According to r2SCAN, an H atom (neighbours In at 1.81 Å (which has 4 O), Zn at 1.85 Å (4 O); nearest O at 2.48 and 2.63 Å) at an O vacancy holding two H (charge 0; as two H on metals; the missing O was bonded to 3 Ga; nearest metals Ga at 1.6 Å, Ga at 2.1 Å, Ga at 2.8 Å, Ga at 2.9 Å and Zn at 3.3 Å) in a-InGaZnO4 cooled at a rate of 3 × 10¹² K/s (remark: such values missed their lab check, which had only other elements; a learned potential made the glass; includes a lasting rearrangement of the glass) has a quadrupole coupling C_Q of ²H of 0.065 MHz and a field-gradient asymmetry η of 0.03. At the optB88-vdW//rev-vdW-DF2 level, the SiN(C(CH3)(NCH3))(CH3) surface species on iridium (111) (remark: the same calculation in rev-vdW-DF2 missed its lab check) shows a formation energy (against CH4(g), NH3(g), SiH4(g) and H2(g)) of 1.43 eV. According to ωB97M-V//ωB97X-D3(BJ), the gas-phase oxidative addition Ir(EtCp) + H2O → IrH(EtCp)(OH) (remark: this method missed its lab check on activation energies; strong spin-orbit coupling is left out) has an activation enthalpy at 298 K (from separated reactants, singlet path) of -54.6 kJ/mol. At the PBEsol ΔSCF on r2SCAN+rVV10 geometries level, an O atom (bonded to C, and to Hf of the surface) of intact adsorbed CF3COOH on a-HfO2 with OH coverage of 6.7 nm⁻² (coverage 0.84 per nm²) (remark: not checked against measurements; one small patch, and a learned potential made the glass; at best metastable, as a reacted form is lower; a bond of the surface opens) shows a core-level O 1s binding-energy shift (relative to O bonded to C in gaseous CF3COOH) of -3.49 eV. At the PBE0-D3(BJ)//ωB97X-D3(BJ) level, the gas-phase dissociation InClI2 → InClI + I (remark: not checked against measurements) shows a bond dissociation energy at 0 K of 2.56 eV. At the RPBE ΔSCF on r2SCAN+rVV10 geometries level, a C atom (in C11H13Hf; bonded to H, 2 C and Hf; one of 8 alike) of reacted HfCp2Me2 (split into C11H13Hf (on Ru) and CH3 (on Ru)) on bare (0001)-oriented ruthenium surface (coverage 0.99 per nm²) (remark: its lab check passed, but had no case like this; other products may be lower; a charge-transfer final state, so the main line may lie higher) shows a core-level C 1s binding energy (from the Fermi level, calibrated to one measured line) of 284.87 eV. According to r2SCAN+rVV10, a Mg_Mo center in 2H-MoS2 has a distance from the Mg atom to its nearest neighbour, S (charge 0) of 2.48 Å, a displacement of the Mg atom from the lattice site (charge 0) of 0.01 Å, a distance from the Mg atom to its nearest neighbour, S (charge -1) of 2.47 Å and a displacement of the Mg atom from the lattice site (charge -1) of 0.02 Å. According to r2SCAN + a Boltzmann size-effect model, ZrIr (space group Cmcm) ((011) top surface, current in that plane and perpendicular to [100], single crystal with fully diffuse surfaces) (remark: not checked against measurements; its bulk resistivity comes from a calculation that missed its lab check) has a square-wire resistivity at 295 K (5 nm wide) of 152 μΩ cm, a square-wire resistivity at 295 K (10 nm wide) of 97.4 μΩ cm and a square-wire resistivity at 295 K (20 nm wide) of 68.8 μΩ cm. According to r2SCAN, O interstitial at the (103)[010] symmetric tilt GB in C11b WSi2 (one solute atom per 1.00 nm²) (remark: not checked against measurements) has a Rice-Wang change in the work of separation per solute atom (negative if embrittling) (solute at its most stable site on either fracture surface) of -3.45 eV, a change in the work of separation per area (solute at its most stable site on either fracture surface) of -0.56 J/m² and a free-surface segregation energy from an interstitial site in bulk WSi2 (negative if bound) (solute at its most stable site on either fracture surface) of -5.00 eV. According to HSE06+rVV10 on r2SCAN+rVV10 geometries, one Na atom on free-standing graphene with a four-atom hole (one C and its three neighbours) (remark: not checked against measurements; leaving the opening costs more) has a barrier to pass through the sheet from where it lands of 0.80 eV. At the ωB97M-V//ωB97X-D3(BJ) level, the C2H4⁺ + ZnCl2 + 2e⁻ fragmentation channel of gas-phase ZnCl2(C2H4) under electron impact (remark: not checked against measurements) shows a thermochemical threshold energy at 0 K of 10.56 eV. At the ωB97M-V//ωB97X-D3(BJ) level, the gas-phase dissociation TeHF⁻ → TeF + H⁻ (remark: not checked against measurements) shows a dissociation energy at 0 K of 3.01 eV. At the HSE06 level, a Ti_Si center in Si2N2O (space group Cmc21) (charge -2, spin 1, about C1 symmetry, nucleus: O with 1 Si at 1.57 Å and 1 Ti at 1.91 Å, 1.91 Å from the atom with the most spin) (remark: this charge is never the stable one; the ground state is unsure) shows a net p spin on the atom (in its PAW sphere) of -0.006 electrons. According to HSE06, hydrogen interstitial (H_i) in amorphous Ga-Zn oxide with Ga:Zn = 1:1 (mean over sites) (remark: a learned potential made the glass; not checked against measurements; leaves out levels buried in the valence band, so may be too shallow; some of its traps are shallow in r2SCAN, and may ionise in a larger cell) has a filled Kohn-Sham defect level relative to the conduction band minimum (charge -1, as a hydroxyl beside two trapped electrons) of -1.65 eV. At the PBE0-D3(BJ)/SMD//B3LYP-D4 with no outer waters level, the reaction [Zn(C2H3N3)(H2O)5]²⁺ + C2H3N3 ⇌ [Zn(C2H3N3)2(H2O)4]²⁺ + H2O in aqueous solution (ligand, in any protonation state: 1,2,4-triazole) (remark: the same calculation in ωB97M-V/SMD missed its lab check; the method's mean absolute error on like measurements is 8.8 log units) shows a log10 of the binding constant at 25 °C of -0.8. At the r2SCAN level, TiN (space group Fm-3m) (in tension along [100], other stresses relaxed) shows a true tensile stress (at 1% tensile strain) of 5.51 GPa, a true tensile stress (at 2.5% tensile strain) of 12.5 GPa, a true tensile stress (at 5% tensile strain) of 21.5 GPa and a true tensile stress (at 7.5% tensile strain) of 28.0 GPa. According to PW6B95-D3(BJ)//ωB97X-D3(BJ), the ligand redistribution TaI5(g) + AlH3(g) → TaHI4(g) + AlH2I(g) (remark: not checked against measurements) has a transition-state enthalpy at 298 K (relative to the separated reactants, singlet path, step 2 of 2) of -113.8 kJ/mol. At the PBE0-D3(BJ)/SMD//B3LYP-D4 with no outer waters and a literature proton hydration energy level, the aqueous equilibrium C6H7NO6²⁻ ⇌ C6H6NO6³⁻ + H⁺ (ligand, in any protonation state: nitrilotriacetate) (remark: the same calculation in ωB97M-V/SMD missed its lab check; the method's mean absolute error on like measurements is 3.8 log units) shows a pKa at 25 °C of 18.0. At the r2SCAN+rVV10//rev-vdW-DF2 level, the Al(CH3)F/W(110) adsorption system (remark: the same calculation in rev-vdW-DF2 missed its lab check; some starts fell apart, so it may be short-lived) shows a formation energy (against Al(s), CH4(g), HF(g) and H2(g)) of -2.40 eV. According to r2SCAN, Mo-doped monoclinic ZrO2 (P21/c) with 6.25% of cation sites doped and charge-compensating cation vacancies on 3.12% of cation sites (stress-free, one quasi-random Zr29Mo2O64 cell) (remark: not checked against measurements) has a mean optical permittivity of 5.01. At the ωB97M-V//PBE0-D3(BJ) level, the gas-phase reaction InCl2(Me-amd) → InCl(Me-amd) + Cl (Me-amd: N,N'-dimethylacetamidinato) (remark: not checked against measurements) shows a bond dissociation enthalpy at 298 K of 397.9 kJ/mol, a Gibbs energy of reaction at 298 K and 1 bar of 358 kJ/mol, a Gibbs energy of reaction at 500 K and 1 bar of 329 kJ/mol and a Gibbs energy of reaction at 700 K and 1 bar of 300 kJ/mol. At the harmonic transition-state theory on rev-vdW-DF2 level, the dissociation of adsorbed CH3Cl into adsorbed CH3 and Cl on the Al/Sc-terminated Al3Sc(111) surface (remark: this method missed its lab check on barriers) shows a log10 of the forward rate constant in s⁻¹ (200 °C) of 8.5, a log10 of the forward rate constant in s⁻¹ (300 °C) of 9.4, a log10 of the forward rate constant in s⁻¹ (400 °C) of 10.1, a log10 of the backward rate constant in s⁻¹ (300 °C, per site at unit coverages) of -5.3 and a log10 of the reaction probability per collision from the gas (300 °C) of -0.7. According to r2SCAN+rVV10, NdLuO3 perovskite (stress-free, space group Pnma) (remark: not checked against measurements; 4f levels left out) has a share of O in the valence band edge of 0.91, a share of Lu in the valence band edge of 0.08, a share of Nd in the conduction band edge of 0.67, a share of Lu in the conduction band edge of 0.23 and a share of O in the conduction band edge of 0.10. According to RPBE on rev-vdW-DF2 geometries, one Ti atom on free-standing monolayer 1H-TaS2 with two S vacancies, one in each face and as close as they can be (remark: not checked against measurements) has a barrier to pass through the sheet from where it lands of 3.09 eV. At the r2SCAN+rVV10 level, one CO2 molecule in amorphous SiO2 of low density (at one cell's bottleneck, in a ring of 9 Si and 9 O atoms, centred 2.83 Å from the nearest atom of the undisturbed glass, closest contact C to O 2.89 Å, at the transition state) (remark: the glass is a bond-switching model) shows a harmonic wavenumber of the guest with the glass held still (7th highest mode) of 90 cm-1 and a harmonic wavenumber of the guest with the glass held still (8th highest mode) of 90 cm-1. According to TASK on r2SCAN+rVV10 geometries, hexagonal 2H-WS2 (P63/mmc) with W sites 4.17% occupied by Nb (7.7×10²⁰ dopants/cm³) (bulk layered crystal, periodic array of neutral dopants, at the undoped r2SCAN+rVV10 lattice, no spin-orbit coupling) (remark: not checked against measurements) has a number of free holes per dopant of 1. According to r2SCAN, migration of the Cu_N–V_N pair in TiTaN2 (space group I41/amd) (an ordered alloy) has a Bader charge of Cu (at the transition state) of -0.85 e, a magnetic moment of Cu (at the transition state) of 0.0 μB, a relaxation volume (at the transition state) of 13.0 Å³, a shortest Cu-N distance (at the transition state) of 1.85 Å, a shortest Cu-Ti distance (at the transition state) of 2.33 Å and a shortest Cu-Ta distance (at the transition state) of 2.35 Å. At the rev-vdW-DF2//r2SCAN+rVV10 level, the reaction Si-H* + TiI4 → Si-TiI3* + HI on dimerized Si(100)-(2×1) surface saturated with one H atom per dimer atom (1.18 nm² cell) (remark: not checked against measurements) shows a reaction energy (from the separated reactants to the adsorbed products) of 0.74 eV, a reaction energy (from the separated reactants to the separated products) of 1.01 eV and a desorption energy of the gaseous product of 0.27 eV. According to HSE06-D3(BJ)//r2SCAN+rVV10, the reaction SiH3* → SiH2* + H* (decomposition of an adsorbed fragment; the group's H moves to a surface Si atom that is three or more bonds from its site, and its Si atom bonds to a surface Si atom that is two bonds from its site) at the two atoms of one dimer (Si-SiH3 and Si-H) on otherwise clean Si(001)-(2×1) with one subsurface P atom directly below the reaction site (2.36 nm² cell) (remark: not checked against measurements; a bare dimer is flat rather than buckled in some state) has a reaction energy of -0.85 eV and a reaction energy (to the product, at the best site found) of -1.06 eV. According to r2SCAN + Boltzmann transport with a constant mean free path, PdSn3 (space group Cmce) (r2SCAN structure, axes b < c < a) (remark: this method missed its lab check; the bands' parts of the mean Hall coefficient nearly cancel, so unequal scattering could change even its sign) has an apparent carrier density from the size of the mean Hall coefficient at 295 K of 4.46 ×10²² cm⁻³ and a Hall mobility at 295 K per nm of mean free path of 0.752 cm²/(V s). According to r2SCAN+rVV10, a freestanding rutile-type GeO2 (P42/mnm) nanosheet with (100) faces and a thickness of 5 cation layers (bare) (remark: not checked against measurements) has a surface stress along the cell's 2.88 Å edge (positive if tensile) of 6.10 N/m, a surface stress perpendicular to the cell's 2.88 Å edge (positive if tensile) of -0.75 N/m and a magnitude of the shear surface stress along the cell's 2.88 Å edge of 0.00 N/m. At the optB88-vdW//rev-vdW-DF2 level, the dissociation of adsorbed MoO(NH)(OH) into adsorbed MoO(OH)N and H on Mo/N-terminated β-Mo2N(001) (remark: this method puts whole depositions too far uphill) shows a reaction energy (each species adsorbed separately) of -0.14 eV.